Computed values

Within r2SCAN, GaNi8P2 (P-1, no. 2) is found to have a mean atoms-in-molecules (AIM) basin volume for Ni of 10.5 Å³, a mean atoms-in-molecules (AIM) basin volume for Ga of 11.7 Å³ and a mean atoms-in-molecules (AIM) basin volume for P of 12.2 Å³. Within r2SCAN+rVV10, palladium ditelluride (Pnnm, no. 58) is found to have a mean atoms-in-molecules (AIM) basin volume for Pd of 18.8 Å³ and a mean atoms-in-molecules (AIM) basin volume for Te of 28.8 Å³. Within r2SCAN, In4Mg4Sn5 (I4/m, no. 87) is found to have a mean atoms-in-molecules (AIM) basin volume for Mg of 8.6 Å³, a mean atoms-in-molecules (AIM) basin volume for In of 28.9 Å³ and a mean atoms-in-molecules (AIM) basin volume for Sn of 34.1 Å³. C4IrZr6 (Cmcm, no. 63) was studied in r2SCAN, where its mean atoms-in-molecules (AIM) basin volume for Zr equals 13.0 Å³, its mean atoms-in-molecules (AIM) basin volume for Ir equals 28.3 Å³ and its mean atoms-in-molecules (AIM) basin volume for C equals 15.0 Å³. BiO2SeY (P21/m, no. 11) was studied in r2SCAN, where its mean atoms-in-molecules (AIM) basin volume for Y equals 13.6 Å³, its mean atoms-in-molecules (AIM) basin volume for Bi equals 20.6 Å³, its mean atoms-in-molecules (AIM) basin volume for O equals 13.6 Å³ and its mean atoms-in-molecules (AIM) basin volume for Se equals 35.2 Å³. C8H6BrN3O2 (P-1, no. 2) was studied in r2SCAN+rVV10, where its mean atoms-in-molecules (AIM) basin volume for C equals 8.0 Å³, its mean atoms-in-molecules (AIM) basin volume for H equals 5.6 Å³, its mean atoms-in-molecules (AIM) basin volume for O equals 18.2 Å³, its mean atoms-in-molecules (AIM) basin volume for N equals 13.1 Å³ and its mean atoms-in-molecules (AIM) basin volume for Br equals 35.5 Å³. Ti3Ni2Ir (Cmmm) was studied in r2SCAN, where its mean atoms-in-molecules (AIM) basin volume for Ti equals 9.8 Å³, its mean atoms-in-molecules (AIM) basin volume for Ni equals 16.4 Å³ and its mean atoms-in-molecules (AIM) basin volume for Ir equals 21.3 Å³. Within r2SCAN, C3Sc2W4Zn3 (C2/c, no. 15) is found to have a mean atoms-in-molecules (AIM) basin volume for Sc of 10.8 Å³, a mean atoms-in-molecules (AIM) basin volume for W of 15.5 Å³, a mean atoms-in-molecules (AIM) basin volume for Zn of 17.1 Å³ and a mean atoms-in-molecules (AIM) basin volume for C of 10.5 Å³. Within r2SCAN, Ca2Pd7 (R-3m, no. 166) is found to have a mean atoms-in-molecules (AIM) basin volume for Ca of 13.6 Å³ and a mean atoms-in-molecules (AIM) basin volume for Pd of 19.5 Å³. Within r2SCAN, Sc8SeSi3Te4 (R-3m, no. 166) is found to have a mean atoms-in-molecules (AIM) basin volume for Sc of 11.9 Å³, a mean atoms-in-molecules (AIM) basin volume for Si of 31.7 Å³, a mean atoms-in-molecules (AIM) basin volume for Te of 37.0 Å³ and a mean atoms-in-molecules (AIM) basin volume for Se of 30.4 Å³. HfRu2Ti (Fm-3m, no. 225) was studied in r2SCAN, where its mean atoms-in-molecules (AIM) basin volume for Hf equals 12.4 Å³, its mean atoms-in-molecules (AIM) basin volume for Ti equals 9.6 Å³ and its mean atoms-in-molecules (AIM) basin volume for Ru equals 20.4 Å³. Cs2PaCl7 (C2/c) was studied in r2SCAN+rVV10, where its mean atoms-in-molecules (AIM) basin volume for Cs equals 37.6 Å³, its mean atoms-in-molecules (AIM) basin volume for Pa equals 17.4 Å³ and its mean atoms-in-molecules (AIM) basin volume for Cl equals 30.8 Å³. Within r2SCAN+rVV10, C6H20BGaO (P-1, no. 2) is found to have a mean atoms-in-molecules (AIM) basin volume for Ga of 12.2 Å³, a mean atoms-in-molecules (AIM) basin volume for H of 7.6 Å³, a mean atoms-in-molecules (AIM) basin volume for B of 3.7 Å³, a mean atoms-in-molecules (AIM) basin volume for C of 10.4 Å³ and a mean atoms-in-molecules (AIM) basin volume for O of 11.6 Å³. CuGeO3 (P-1) was studied in r2SCAN+U, where its mean atoms-in-molecules (AIM) basin volume for Cu equals 9.5 Å³, its mean atoms-in-molecules (AIM) basin volume for Ge equals 7.8 Å³ and its mean atoms-in-molecules (AIM) basin volume for O equals 13.1 Å³. Ge4Pd4Zr3 (Immm, no. 71) was studied in r2SCAN, where its mean atoms-in-molecules (AIM) basin volume for Zr equals 14.9 Å³, its mean atoms-in-molecules (AIM) basin volume for Pd equals 17.9 Å³ and its mean atoms-in-molecules (AIM) basin volume for Ge equals 17.8 Å³. Within r2SCAN, C2FeLaMn (I-4m2, no. 119) is found to have a mean atoms-in-molecules (AIM) basin volume for La of 19.8 Å³, a mean atoms-in-molecules (AIM) basin volume for Mn of 9.1 Å³, a mean atoms-in-molecules (AIM) basin volume for Fe of 9.6 Å³ and a mean atoms-in-molecules (AIM) basin volume for C of 12.3 Å³. Ga3Mg2Sc (P4/mmm, no. 123) was studied in r2SCAN, where its mean atoms-in-molecules (AIM) basin volume for Sc equals 12.5 Å³, its mean atoms-in-molecules (AIM) basin volume for Mg equals 6.4 Å³ and its mean atoms-in-molecules (AIM) basin volume for Ga equals 28.5 Å³. GdO6Ra2U (Fm-3m, no. 225) was studied in r2SCAN+U, where its mean atoms-in-molecules (AIM) basin volume for Ra equals 27.6 Å³, its mean atoms-in-molecules (AIM) basin volume for Gd equals 14.0 Å³, its mean atoms-in-molecules (AIM) basin volume for U equals 14.8 Å³ and its mean atoms-in-molecules (AIM) basin volume for O equals 15.1 Å³. C5H8Cu2N4 (Pna21, no. 33) was studied in r2SCAN+rVV10, where its mean atoms-in-molecules (AIM) basin volume for Cu equals 12.7 Å³, its mean atoms-in-molecules (AIM) basin volume for C equals 10.9 Å³, its mean atoms-in-molecules (AIM) basin volume for N equals 17.0 Å³ and its mean atoms-in-molecules (AIM) basin volume for H equals 5.6 Å³. K2NiF4-type Ba2O4Zr was studied in r2SCAN, where its mean atoms-in-molecules (AIM) basin volume for Ba equals 24.2 Å³, its mean atoms-in-molecules (AIM) basin volume for Zr equals 9.8 Å³ and its mean atoms-in-molecules (AIM) basin volume for O equals 15.1 Å³. Within r2SCAN+rVV10, C14H14N4O2 (P21/c, no. 14) is found to have a mean atoms-in-molecules (AIM) basin volume for C of 9.3 Å³, a mean atoms-in-molecules (AIM) basin volume for H of 5.5 Å³, a mean atoms-in-molecules (AIM) basin volume for O of 18.1 Å³ and a mean atoms-in-molecules (AIM) basin volume for N of 14.4 Å³. Within r2SCAN, Cs3BaCa2H9 (P-3m1) is found to have a mean atoms-in-molecules (AIM) basin volume for Cs of 39.1 Å³, a mean atoms-in-molecules (AIM) basin volume for Ba of 28.4 Å³, a mean atoms-in-molecules (AIM) basin volume for Ca of 14.7 Å³ and a mean atoms-in-molecules (AIM) basin volume for H of 16.8 Å³. terbium dialuminide (Fd-3m, no. 227) was studied in r2SCAN, where its mean atoms-in-molecules (AIM) basin volume for Tb equals 18.8 Å³ and its mean atoms-in-molecules (AIM) basin volume for Al equals 20.9 Å³. AsAuSb (P213, no. 198) was studied in r2SCAN, where its mean atoms-in-molecules (AIM) basin volume for Au equals 22.4 Å³, its mean atoms-in-molecules (AIM) basin volume for Sb equals 24.3 Å³ and its mean atoms-in-molecules (AIM) basin volume for As equals 21.7 Å³. Within r2SCAN, Al2Mg6Zn (P-62m, no. 189) is found to have a mean atoms-in-molecules (AIM) basin volume for Mg of 8.0 Å³, a mean atoms-in-molecules (AIM) basin volume for Zn of 42.1 Å³ and a mean atoms-in-molecules (AIM) basin volume for Al of 44.5 Å³. Sc2SeTe (P-6m2, no. 187) was studied in r2SCAN, where its mean atoms-in-molecules (AIM) basin volume for Sc equals 12.2 Å³, its mean atoms-in-molecules (AIM) basin volume for Te equals 36.8 Å³ and its mean atoms-in-molecules (AIM) basin volume for Se equals 31.2 Å³. BaF6Tc (R-3, no. 148) was studied in r2SCAN, where its mean atoms-in-molecules (AIM) basin volume for Ba equals 23.1 Å³, its mean atoms-in-molecules (AIM) basin volume for Tc equals 10.4 Å³ and its mean atoms-in-molecules (AIM) basin volume for F equals 13.6 Å³. CrSiZr (Pnma, no. 62) was studied in r2SCAN, where its mean atoms-in-molecules (AIM) basin volume for Zr equals 14.7 Å³, its mean atoms-in-molecules (AIM) basin volume for Cr equals 13.7 Å³ and its mean atoms-in-molecules (AIM) basin volume for Si equals 20.9 Å³. Within r2SCAN, LuZn2 (Imma, no. 74) is found to have a mean atoms-in-molecules (AIM) basin volume for Lu of 15.8 Å³ and a mean atoms-in-molecules (AIM) basin volume for Zn of 19.8 Å³. Al2GaSb3 (Cc, no. 9) was studied in r2SCAN+rVV10, where its mean atoms-in-molecules (AIM) basin volume for Ga equals 20.5 Å³, its mean atoms-in-molecules (AIM) basin volume for Al equals 10.2 Å³ and its mean atoms-in-molecules (AIM) basin volume for Sb equals 44.3 Å³. Ga2Ir4MgNi (P4/mmm, no. 123) was studied in r2SCAN, where its mean atoms-in-molecules (AIM) basin volume for Mg equals 4.5 Å³, its mean atoms-in-molecules (AIM) basin volume for Ni equals 9.5 Å³, its mean atoms-in-molecules (AIM) basin volume for Ir equals 18.7 Å³ and its mean atoms-in-molecules (AIM) basin volume for Ga equals 10.0 Å³. Within r2SCAN, strontium yttrium ruthenate (Fm-3m, no. 225) is found to have a mean atoms-in-molecules (AIM) basin volume for Sr of 17.5 Å³, a mean atoms-in-molecules (AIM) basin volume for Y of 11.3 Å³, a mean atoms-in-molecules (AIM) basin volume for Ru of 9.4 Å³ and a mean atoms-in-molecules (AIM) basin volume for O of 13.9 Å³.